First-principles data

compound	method	remark	electron barrier [eV]	hole barrier [eV]
cubic Ti<sub>2</sub>C(111)/grossite CaAl<sub>4</sub>O<sub>7</sub>(100) interface	r2SCAN+rVV10 with HSE06 band edges	this method failed a lab check: a barrier's change between two metals on one substrate	1.12	4.76